Calculated properties

* Ga2Te3 in I41md, tetragonal: HSE06 calculated min. direct gap 1.822 eV, direction-averaged hole mass mh (harmonic mean) 0.318 m_e; vs observed: Ga2Te3 (α, cubic, F-43m): hole mass 0.23 m_e